compound	space group	case	method	result
hexagonal Y$_2$RuIn$_3$	P6$_3$/mmc	(10$\bar{1}$0) face, film thickness 5.0 Å	DFT-r2SCAN	average nearest-neighbour interatomic distance 2.985 Å; z$_{max}$ − z$_{min}$ of the slab's atomic positions 3.718 Å; shortest interatomic distance 2.826 Å
tetragonal ZrIn$_2$Al	I4/mmm	(100) face, film thickness 4.1 Å	DFT-r2SCAN	average nearest-neighbour interatomic distance 2.885 Å; z$_{max}$ − z$_{min}$ of the slab's atomic positions 2.212 Å; shortest interatomic distance 2.740 Å
BaSrO2	P-6m2	(11-20) surface, 3.6 Å film	DFT-r2SCAN	average nearest-neighbour interatomic distance 2.420 Å; z$_{max}$ − z$_{min}$ of the slab's atomic positions 2.151 Å; shortest interatomic distance 2.391 Å
ScNiAlN	P4/nmm	(100) surface, 6.6 Å film	DFT-r2SCAN	average nearest-neighbour interatomic distance 2.064 Å; z$_{max}$ − z$_{min}$ of the slab's atomic positions 5.685 Å; shortest interatomic distance 1.880 Å
trigonal Hg$_2$Zn$_2$S$_3$Te	P3m1	(11$\bar{2}$0) face, film thickness 6.1 Å	DFT-r2SCAN	average nearest-neighbour interatomic distance 2.395 Å; z$_{max}$ − z$_{min}$ of the slab's atomic positions 5.198 Å; shortest interatomic distance 2.260 Å
rhombohedral KIrS$_2$	R3m	(11$\bar{2}$0) face, film thickness 16.6 Å	DFT-r2SCAN	average nearest-neighbour interatomic distance 2.531 Å; z$_{max}$ − z$_{min}$ of the slab's atomic positions 16.08 Å; shortest interatomic distance 2.251 Å
monoclinic Ni$_7$Cu$_3$	C2/m	(110) face, film thickness 10.1 Å	DFT-r2SCAN	average nearest-neighbour interatomic distance 2.408 Å; z$_{max}$ − z$_{min}$ of the slab's atomic positions 9.164 Å; shortest interatomic distance 2.345 Å
tetragonal PbSn$_4$SeTe$_4$	I4/mmm	(100) face, film thickness 4.4 Å	DFT-r2SCAN	average nearest-neighbour interatomic distance 2.931 Å; z$_{max}$ − z$_{min}$ of the slab's atomic positions 4.160 Å; shortest interatomic distance 2.836 Å
monoclinic W$_2$SeTe$_3$	P2$_1$/m	2D sheet, 2-layer	r²SCAN+rVV10	average nearest-neighbour interatomic distance 2.632 Å; thickness between the outermost atoms 10.64 Å; mean layer spacing 6.989 Å
cubic NbCo$_2$Cu	Fm$\bar{3}$m	(110) face, film thickness 4.1 Å	DFT-r2SCAN	average nearest-neighbour interatomic distance 2.358 Å; z$_{max}$ − z$_{min}$ of the slab's atomic positions 2.305 Å; shortest interatomic distance 2.323 Å
LaPt2ZnSi	P4/nmm	(100) surface, 8.4 Å film	DFT-r2SCAN	average nearest-neighbour interatomic distance 2.570 Å; z$_{max}$ − z$_{min}$ of the slab's atomic positions 6.523 Å; shortest interatomic distance 2.377 Å
cubic RhNiAl$_2$	Fm$\bar{3}$m	(110) face, film thickness 16.6 Å	DFT-r2SCAN	average nearest-neighbour interatomic distance 2.501 Å; z$_{max}$ − z$_{min}$ of the slab's atomic positions 14.70 Å; shortest interatomic distance 2.416 Å
cubic ScPd$_2$Ga	Fm$\bar{3}$m	(110) face, film thickness 20.0 Å	DFT-r2SCAN	average nearest-neighbour interatomic distance 2.704 Å; z$_{max}$ − z$_{min}$ of the slab's atomic positions 18.00 Å; shortest interatomic distance 2.619 Å
Mn$_3$Ga$_2$Al$_2$	-	(100)-oriented film, roughly 8 angstroms thick, using the ordered phase's crystallographic axes, outermost aluminum atoms replaced by tin	DFT-PBEsol	average nearest-neighbour interatomic distance 2.538 Å; thickness between the outermost atoms 7.239 Å; distance from a substituted site to the nearest host atom in the film 2.717 Å
CoPtSe4	C2/m	sheet, 1 layer	r²SCAN+rVV10	average nearest-neighbour interatomic distance 2.394 Å; thickness between the outermost atoms 2.771 Å; cell length a 3.491 Å; cell parameter along the b axis 6.069 Å
tetragonal Ca$_2$AuGa	P4/mmm	(110) face, film thickness 10.1 Å	DFT-PBEsol	average nearest-neighbour interatomic distance 2.990 Å; z$_{max}$ − z$_{min}$ of the slab's atomic positions 7.899 Å; shortest interatomic distance 2.926 Å
orthorhombic Ni$_3$Sn	Pmmn	(001) face, film thickness 4.5 Å	DFT-r2SCAN	average nearest-neighbour interatomic distance 2.461 Å; z$_{max}$ − z$_{min}$ of the slab's atomic positions 3.027 Å; shortest interatomic distance 2.409 Å
trigonal PdPtSb$_2$	P$\bar{3}$m1	(10$\bar{1}$0) face, film thickness 10.7 Å	DFT-r2SCAN	average nearest-neighbour interatomic distance 2.695 Å; z$_{max}$ − z$_{min}$ of the slab's atomic positions 9.180 Å; shortest interatomic distance 2.675 Å
Ni2CuSb	Fm-3m	(110) surface, 4.2 Å film	DFT-r2SCAN	average nearest-neighbour interatomic distance 2.456 Å; z$_{max}$ − z$_{min}$ of the slab's atomic positions 2.599 Å; shortest interatomic distance 2.427 Å
monoclinic Y$_5$S$_6$	C2/m	(010) face, film thickness 17.3 Å	DFT-r2SCAN	average nearest-neighbour interatomic distance 2.714 Å; z$_{max}$ − z$_{min}$ of the slab's atomic positions 15.84 Å; shortest interatomic distance 2.637 Å
tetragonal Cu$_8$In	I4/mmm	(110) face, film thickness 11.0 Å	DFT-r2SCAN	average nearest-neighbour interatomic distance 2.511 Å; z$_{max}$ − z$_{min}$ of the slab's atomic positions 9.239 Å; shortest interatomic distance 2.472 Å
tetragonal LaIrGa$_3$	I4mm	(100) face, film thickness 6.4 Å	DFT-r2SCAN	average nearest-neighbour interatomic distance 2.624 Å; z$_{max}$ − z$_{min}$ of the slab's atomic positions 4.677 Å; shortest interatomic distance 2.450 Å
CdHg2Zn2Se5	Imm2	(010) surface, 6.3 Å film	DFT-HSE06	average nearest-neighbour interatomic distance 2.527 Å; z$_{max}$ − z$_{min}$ of the slab's atomic positions 4.676 Å; shortest interatomic distance 2.432 Å
BeCN$_2$	-	(100)-oriented film, roughly 9 angstroms thick, using the ordered phase's crystallographic axes, outermost carbon atoms replaced by germanium	DFT-PBEsol	average nearest-neighbour interatomic distance 1.442 Å; thickness between the outermost atoms 8.625 Å; distance from a substituted site to the nearest host atom in the film 1.649 Å
cubic MgScAu$_2$	Fm$\bar{3}$m	(110) face, film thickness 14.0 Å	DFT-r2SCAN	average nearest-neighbour interatomic distance 2.829 Å; z$_{max}$ − z$_{min}$ of the slab's atomic positions 11.77 Å; shortest interatomic distance 2.786 Å
GdHg	-	(110)-oriented film, t ≈ 13 Å, outermost Gd atoms replaced with Lu	DFT-PBEsol	average nearest-neighbour interatomic distance 3.109 Å; thickness between the outermost atoms 10.28 Å; distance from a substituted site to the nearest host atom in the film 3.026 Å
tetragonal LaYBC$_2$	I4mm	(100) face, film thickness 7.5 Å	DFT-r2SCAN	average nearest-neighbour interatomic distance 1.852 Å; z$_{max}$ − z$_{min}$ of the slab's atomic positions 5.959 Å; shortest interatomic distance 1.448 Å
tetragonal Ni$_2$AuIn	I$\bar{4}$m2	(100) face, film thickness 3.8 Å	DFT-r2SCAN	average nearest-neighbour interatomic distance 2.510 Å; z$_{max}$ − z$_{min}$ of the slab's atomic positions 3.303 Å; shortest interatomic distance 2.357 Å
monoclinic Cd$_4$S$_3$Te	Cm	(010) face, film thickness 6.4 Å	DFT-HSE06	average nearest-neighbour interatomic distance 2.526 Å; z$_{max}$ − z$_{min}$ of the slab's atomic positions 5.059 Å; shortest interatomic distance 2.448 Å
rhombohedral RuPt	R$\bar{3}$m	(10$\bar{1}$1) face, film thickness 9.3 Å	DFT-r2SCAN	average nearest-neighbour interatomic distance 2.622 Å; z$_{max}$ − z$_{min}$ of the slab's atomic positions 8.624 Å; shortest interatomic distance 2.513 Å
Ag4Zn	C2/m	(100) surface, 9.5 Å film	DFT-r2SCAN	average nearest-neighbour interatomic distance 2.788 Å; z$_{max}$ − z$_{min}$ of the slab's atomic positions 8.773 Å; shortest interatomic distance 2.765 Å
Sc5MnCu4	P4/mmm	(110) surface, 6.7 Å film	DFT-r2SCAN	average nearest-neighbour interatomic distance 2.723 Å; z$_{max}$ − z$_{min}$ of the slab's atomic positions 4.627 Å; shortest interatomic distance 2.634 Å